HSE06 gives monoclinic Ga₃Al₂N₂Sb₃ in Cm a mean density of states in a window of roughly ±0.4 eV centred on E_F of 0.082 states/eV per atom.

HSE03 predicts that monoclinic AgBO₂(001) surface in C2/c (11.4 Å film) has an electron affinity χ of 4.0 eV.

HSE06 gives orthorhombic Ag₇Al₃ in Pmm2 (remark: doubtful: it includes the strain energy of another functional's geometry) a formation energy from the elements of 0.0 eV/atom.

HISS gives monoclinic ScAu₈Ga₂(001) surface in C2/m (13.0 Å film) a mean density of states in a window of roughly ±0.2 eV centred on E_F of 0.262 states/eV per atom.

r2SCAN gives the (001) surface of ZnTe in Pmmn (8.6 Å film) a workfunction of 5.1 eV. When ZnTe (F-43m) is measured, the work function is 5.43 eV.

HSE06 gives monoclinic ordered ScPtGa₁.₅Al₀.₅(010) surface in Cm (8.4 Å film) a mean density of states in a window of roughly ±0.2 eV centred on E_F of 0.320 states/eV per atom.

HSE06 gives neutral interstitial Cu (Cuᵢ) in orthorhombic perovskite BaPbO₃ (30-atom cell, from the pure elements) (remark: doubtful: it includes the strain energy of another functional's geometry) a ΔE_f of 1.7 eV.

PBEsol gives cubic TaSi(001) surface in P2₁3 (5.0 Å film) a surface formation energy of 2.4 J/m2.

HSE06 gives the (100) surface of Pt2CuAl in I4/mmm (6.0 Å film) a workfunction of 4.9 eV.

r2SCAN predicts that a N atom occupying an O lattice site (N_{O}) (5-fold site) in monoclinic MgLa₂TiO₆ in C2/m (1 in 18) has a total magnetization of the cell of 1 μ_B and a maximum local spin moment of 0.660 μ_B.

SevenNet-0 (machine-learned potential) predicts that hexagonal LaPt₄Ga₆ in P6̄m2 has a G_Hill of 18.55 GPa, an E_Hill of 52.89 GPa, a stiffness matrix element C11 of 135.4 GPa, a stiffness matrix element C12 of 102.5 GPa, a stiffness matrix element C13 of 112.3 GPa and a stiffness matrix element C33 of 146.9 GPa.

LAK predicts that orthorhombic Na₃Ca₂BiO₆(001) surface in Fddd (14.9 Å film) (remark: doubtful: it includes the strain energy of another functional's geometry) has a surface formation energy of 1.1 J/m2.

HSE06 gives the (110) surface of PdAl4Si in I41/amd (8.4 Å film) a workfunction of 4.5 eV.

PET-OMat-S (machine-learned potential) predicts that tetragonal Sc₂NiAg in P4/mmm has a formation energy from the elements of -0.4 eV/atom.

LAK predicts that Cd4TeS2Se in Cm (remark: doubtful: it includes the strain energy of another functional's geometry) has a formation energy from the elements of -0.8 eV/atom.

r2SCAN gives a Rh atom occupying a Cu lattice site (Rh_{Cu}) (site 2 of 2) in kesterite Cu₂ZnSnSe₄ in I4̄ (1 in 10) a lattice parameter a of 5.727 Å, a lattice parameter c of 11.35 Å, a ⟨d⟩ from the doped site to its 4 NNs of 2.412 Å and a ΔV/V (per-atom volumes) of 0.730 %.

PBEsol predicts that monoclinic SnAsTe₃ in P2₁/m has a formation energy from the elements of -0.1 eV/atom.

r2SCAN predicts that W2Co3Pt4 in C2/m (remark: doubtful: it includes the strain energy of another functional's geometry) has a formation energy from the elements of -0.1 eV/atom.

SOGGA gives hexagonal YCoGa in P6̄2m (remark: doubtful: it includes the strain energy of another functional's geometry) a formation energy from the elements of -0.5 eV/atom.

r2SCAN gives monoclinic Rh₄NiZn(010) surface in C2/m (11.8 Å film) a surface formation energy of 2.6 J/m2.

BEEF-vdW gives an isolated sheet of Nb₃VTe₈ (remark: not the ground state) a mean density of states in a window of roughly ±0.4 eV centred on E_F of 0.551 states/eV per atom, a spin polarization ratio near the Fermi energy of 7.27 % and a maximum local spin moment of 1.766 μ_B.

r2SCAN gives NiBi2O6 in P42/mnm (remark: doubtful) a net magnetic moment μ of 0.2 μ_B/atom.

HSE06 gives the (11-20) surface of Sc4Au2CuGa in R-3m (11.7 Å film) a mean density of states in a window of roughly ±0.2 eV centred on E_F of 0.579 states/eV per atom.

GW (G0W0 from PBEsol) predicts that the (100) surface of MgSbSe2I in C2/m (13.2 Å film) has a computed minimum direct band gap of 2.058 eV.

optPBE-vdW predicts that the (010) surface of BaAu2GeTe4 in I222 (15.9 Å film) has a computed minimum direct band gap of 0.623 eV.

PBEsol predicts that cubic Sc₆Sn₂N in Fm3̄m has a mean density of states in a window of roughly ±0.2 eV centred on E_F of 1.043 states/eV per atom, a G_Hill of 44.53 GPa, an E_Hill of 114.1 GPa, a stiffness matrix element C11 of 126.0 GPa, a stiffness matrix element C12 of 67.50 GPa and a stiffness matrix element C44 of 58.99 GPa.

PBEsol predicts that rhombohedral Ca₄Au₂Ge in R3̄m has a volume per atom of 26 A^3/atom.

PBEsol predicts that a Bi atom occupying a Ti lattice site (Bi_{Ti}) (7-fold site) in tetragonal Ti₅Se₄ in I4/m (20% Bi) has a mean density of states in a window of roughly ±0.4 eV centred on E_F of 0.763 states/eV per atom.

PBEsol gives monoclinic SnGe₅Se₁₂ in C2 a GeSe₂–SnSe₂ mixing energy (Fdd2 endmembers as reference) of -2.385 meV per atom.

HSE06 gives Sb substituting for S in Na2Al2SSe3 in C2 (1 in 6) (remark: doubtful: it includes the strain energy of another functional's geometry) a substitution energy of 3.3 eV.

PET-OMAD-S (machine-learned potential) predicts that a neutral In vacancy defect (Vac_{In}) (site 2 of 2) in monoclinic In₃GaAl₂Sb₆ in P2 (24-atom cell, from the pure elements) has a ΔE_f of 2.2 eV.

PBEsol gives a neutral W vacancy defect (Vac_{W}) in tetragonal FrLiWO₄ in I4̄ (28-atom cell) (remark: doubtful: the cell's symmetry or starting geometry may have kept it from a lower structure) a total magnetization of the cell of 5.999 μ_B and a maximum local spin moment of 1.218 μ_B.